Calculated properties

- CdTe [F-43m], interstitial Cl at the Cd core of the 30° Shockley partial, Burgers vector 1/6⟨112⟩, line along ⟨110⟩, glide plane (111), core structure: glide set, unreconstructed, one defect per 18.5 Å of line: r²SCAN nearest-neighbor distance of Cl at the dislocation core, charge state -1 2.59 Å, Löwdin Q(Cl), core site, charge state -1 -0.72 e, core-centre distance of the minimum-energy site, charge -1 1.4 Å, ΔV/V (Voronoi) of its most favorable site in the clean core (q = -1) 7.1 %
- Cu [Fm$\bar{3}$m], Cl interstitial at the 60° 1/2⟨110⟩ dislocation, 1/2⟨110⟩(111) slip system, dislocation line along ⟨110⟩, one defect every 7.6 Å along the dislocation: PBEsol distance between Cl and its closest neighboring atom at the core 2.23 Å, Löwdin atomic charge of Cl at the dislocation core -0.36 e, separation between the most favourable binding site and the centre of the dislocation core 1.4 Å, excess Voronoi volume of its most stable site in the clean dislocation core 2.9 %
- Ir [Fm$\bar{3}$m], Cl interstitial at the 1/2⟨110⟩ edge dislocation, 1/2⟨110⟩(111) slip system, dislocation line along ⟨112⟩, one defect every 9.4 Å along the dislocation: PBEsol nearest-neighbor distance of Cl in the bulk 2.07 Å, net charge on the chlorine atom from Löwdin population analysis, in the bulk 0.57 e
- Ru [P63/mmc], interstitial Cl at the basal ⟨a⟩ edge dislocation, Burgers vector 1/3⟨11-20⟩, line along ⟨1-100⟩, glide plane (0001), one defect per 9.3 Å of line: PBEsol nearest-neighbor distance of Cl in the bulk 2.1 Å, net charge on the chlorine atom from Löwdin population analysis, in the bulk 0.61 e